Simulation summary

| formula | symmetry | method | transverse speed of sound in a polycrystal [km/s] | elastic Debye temperature [K] |
|---|---|---|---|---|
| ordered TiMo$_{0.5}$W$_{0.5}$Ge$_{2}$Si$_{2}$ | C222, No. 21 | r²SCAN | 3.873 | 521.8 |
| La6Ag3Au | Amm2 | r²SCAN | 1.544 | 166.3 |
| Al$_{5}$GaP$_{2}$As$_{4}$ | C2, No. 5 | r²SCAN | 3.082 | 393.9 |
| Al$_{6}$S$_{2}$OSe$_{6}$ | Imm2, No. 44 | MACE-MPA-0 (machine-learned potential) | 2.598 | 295.1 |
| ordered LaAl$_{0.5}$Ga$_{0.5}$O$_{3}$ | P2$_{1}$/c, No. 14 | HSE06 | 3.491 | 518.0 |
| ordered Ca$_{2}$Mg$_{0.5}$Cd$_{0.5}$PAs | Cm, No. 8 | r²SCAN | 3.118 | 353.3 |
| Pd3PtSi4 | Pm | r²SCAN | 2.906 | 393.6 |
| Ca2LaInSeS3 | Pm | MACE-MPA-0+D3(BJ) (machine-learned potential) | 2.218 | 251.0 |
| Cs$_{2}$Te$_{3}$ | Immm, No. 71 | PBEsol | 1.389 | 132.6 |
| ordered EuRhAl$_{4}$Si$_{0.5}$Ge$_{1.5}$ | I4mm, No. 107 | MACE-MPA-0 (machine-learned potential) | 2.766 | 345.8 |
| AlGaS$_{3}$ | Cc, No. 9 | PBEsol | 2.628 | 301.3 |
| Co$_{6}$PdPt$_{3}$Ni$_{6}$ | Fmm2, No. 42 | PET-OMat-S (machine-learned potential) | 2.820 | 406.7 |